We ran DD-PBE0 on HSE06 geometries on the tantalum–vacancy complex (TaHf–VO) in HZO (Pc) (polar orthorhombic, layer-by-layer Hf/Zr ordering on (001), defect charge -2, total spin 1/2, O site (nearest neighbors: 1 Hf + 2 Zr, avg. 2.11 Å), defect point group ≈ C1) and found that its net spin magnetization summed over all Hf sites is 0.00 electrons, its net spin magnetization summed over all O sites is 0.21 electrons, its net spin magnetization summed over all Ta sites is 0.60 electrons and its net spin magnetization summed over all Zr sites is 0.19 electrons.
When the tin–titanium complex (SnHf–TiHf) in baddeleyite-type hafnium oxide (spin-1/2 center with charge -1 and roughly C1 symmetry) is calculated with r2SCAN on HSE06 geometries, the net spin magnetization summed over all Hf sites is 0.03 electrons, the net spin magnetization summed over all O sites is 0.08 electrons, the net spin magnetization summed over all Sn sites is 0.01 electrons and the net spin magnetization summed over all Ti sites is 0.88 electrons.